First-principles data

## Mo3Si (Pm-3n), free-standing 0.78 nm diameter [100] nanowire, 16 atoms per repeat, as Mo12Si4
r2SCAN meta-GGA results
remark: magnetic here, unlike the bulk, perhaps spuriously
maximum atomic magnetic moment: 0.46 μB
minimum atomic magnetic moment m_min (negative when opposite to the largest moment): -0.23 μB
net magnetic moment per 16-atom cell (sum of atomic moments): 1.94 μB

## Os2Al3 (I4/mmm), free-standing 1.18 nm diameter [110] nanowire, 35 atoms per repeat, as Al21Os14
r2SCAN meta-GGA results
remark: partly reconstructed from the ideal cut; magnetic here, unlike the bulk, perhaps spuriously; its moments gain little, and may vanish with more k-points
maximum atomic magnetic moment: 0.75 μB
minimum atomic magnetic moment m_min (negative when opposite to the largest moment): -0.05 μB
net magnetic moment per 35-atom cell (sum of atomic moments): 1.27 μB

## niobium monoarsenide (#109), freestanding (112) thin film (t = 1.81 nm), 16 atomic layers, unlike faces with the top one Nb-terminated
r2SCAN meta-GGA results
remark: magnetic here, unlike the bulk, perhaps spuriously; functionals differ widely on its moments; another spin state competes; the density wasn't fully converged
maximum atomic magnetic moment: 0.92 μB
minimum atomic magnetic moment m_min (negative when opposite to the largest moment): -0.03 μB
net magnetic moment per 32-atom cell (sum of atomic moments): 1.96 μB

## Ru2Al3 (I4/mmm), free-standing 0.44 nm diameter [110] nanowire, 5 atoms per repeat, as Al3Ru2
r2SCAN meta-GGA results
remark: magnetic here, unlike the bulk, perhaps spuriously; functionals differ widely on its moments; its moments gain little, and may vanish with more k-points
maximum atomic magnetic moment: 0.51 μB
minimum atomic magnetic moment m_min (negative when opposite to the largest moment): -0.02 μB
net magnetic moment per 5-atom cell (sum of atomic moments): 0.75 μB

## columbium (#229), freestanding NW (wire axis ∥ [100], D = 0.46 nm), 3 atoms per repeat
r2SCAN meta-GGA results
remark: magnetic here, unlike the bulk, perhaps spuriously; functionals differ widely on its moments; another spin state competes
maximum atomic magnetic moment: 0.10 μB
minimum atomic magnetic moment m_min (negative when opposite to the largest moment): -0.06 μB
net magnetic moment per 3-atom cell (sum of atomic moments): 0.02 μB

## hafnium disilicide (#63), freestanding NW (wire axis ∥ [001], D = 0.41 nm), 3 atoms per repeat, as HfSi2
RPBE on rescaled r²SCAN geometries results
remark: functionals differ widely on its moments; another spin state competes
maximum atomic magnetic moment: 0.25 μB
minimum atomic magnetic moment m_min (negative when opposite to the largest moment): 0.00 μB
net magnetic moment per 3-atom cell (sum of atomic moments): 0.27 μB